Simulation summary

We ran HSE06 on monoclinic MgNi2(PO4)2 in C2/c, No. 15 and found that its computed VBM–CBM gap is 4.8 eV.
We ran HSE06 on orthorhombic ZrCo2SiC in Cmcm, No. 63 and found that its computed VBM–CBM gap is 0.0 eV.
When monoclinic Li(NH3)B3H8 in Cc, No. 9 is calculated with HSE06, the computed VBM–CBM gap is 7.4 eV.
When orthorhombic Ti5TaAl2 in Pbam, No. 55 is calculated with r2SCAN, the computed VBM–CBM gap is 0.0 eV.
We ran r²SCAN+rVV10 on Na3BaSr2Bi3 in Amm2 and found that its computed VBM–CBM gap is 0.9 eV.
We ran HSE06 on monoclinic Ag2Cr2GeS6 in C2/m, No. 12 and found that its computed VBM–CBM gap is 2.1 eV.
When monoclinic Ru2AsP3 in Pm, No. 6 is calculated with HSE06, the computed VBM–CBM gap is 0.8 eV.
We ran HSE06 on monoclinic thallium iron trichloride (TlFeCl3) in C2/c, No. 15 and found that its computed VBM–CBM gap is 3.5 eV.